At the r²SCAN+rVV10 level, the short-circuited Pt/BaTiO3/Pt heterostructure (tetragonal P4mm film, all layers (001)-oriented) (17 cation planes, terminated by TiO2, fcc Pt lattice-matched to the film, abrupt interfaces, single-domain polarization, all outermost cations at the top interface substituted by Nb, P pointing to the top interface, planes counted up from the bottom (tail) side) (remark: not checked against measurements) shows an average Bader charge of the cations in cation plane 13 of 2.28 e, an average Bader charge of the cations in cation plane 14 of 1.56 e, an average Bader charge of the cations in cation plane 15 of 2.28 e, an average Bader charge of the cations in cation plane 16 of 1.58 e and an average Bader charge of the cations in cation plane 17 of 2.57 e.